Computed values

With rev-vdW-DF2, we obtain for the transition state for diffusion of N into the Si-terminated C49-TiSi2(021) surface (axes a < c < b, 1.2 N atoms/nm², between its most stable site up to 2.37 Å deep and that 2.37 to 4.73 Å deep) (remark: the real surface would probably be partly covered by its own adatoms) a lower transverse-mode frequency of nitrogen in the rigid-lattice approximation of 502 cm^-1 and a N vib. freq. (fixed host, higher of 2 modes ⊥ to path) of 748 cm^-1.

With TASK, we obtain for a V_O–2H complex near the a-HfO₂/monolayer WS₂ interface (1.1 Å into the amorphous HfO2 from interface 1) (remark: one site in one model; one charge is only metastable; the same calculation in HSE06 missed its lab check) a trap energy above the valence band of 1L WS₂, +2/+1 transition of 3.58 eV and a trap energy above the valence band of 1L WS₂, +2/0 transition of 2.27 eV.

With transition-state theory on RPBE//r2SCAN+rVV10, we obtain for the reaction O-H* + O-Zn(OH)* → (O)2Zn* + H2O (condensation; following O-H* + ZnMe2 → O-ZnMe* + CH4 and then O-ZnMe* + H2O → O-Zn(OH)* + CH4; the grafted Zn is bonded to one O and one OH of the surface) on hydroxylated wurtzite ZnO(0001) with 5.6×10¹⁴ cm⁻² bridging OH groups (1.08 nm² cell) (remark: not checked against measurements; may be largely strain; the polar slab has an unscreened field; the products lie above the transition state) a log10 of the rate constant in s⁻¹ at 100 °C of -0.4, a log10 of the rate constant in s⁻¹ at 200 °C of 2.3, a log10 of the rate constant in s⁻¹ at 300 °C of 4.0 and a log10 of the rate constant in s⁻¹ at 400 °C of 5.2.

With binary-encounter-Bethe (BEB) theory on G0W0 levels//ωB97X-D3(BJ), we obtain for gaseous InBr3(NCMe) (name: (acetonitrile)tribromoindium) (remark: not checked against measurements) a rate coefficient for ionization by electron impact (Maxwell–Boltzmann distribution, k_BT_e = 2 eV) of 9e-16 m³/s, a rate coefficient for ionization by electron impact (Maxwell–Boltzmann distribution, k_BT_e = 3 eV) of 6.9e-15 m³/s, a rate coefficient for ionization by electron impact (Maxwell–Boltzmann distribution, k_BT_e = 5 eV) of 4e-14 m³/s and a rate coefficient for ionization by electron impact (Maxwell–Boltzmann distribution, k_BT_e = 10 eV) of 1.9e-13 m³/s.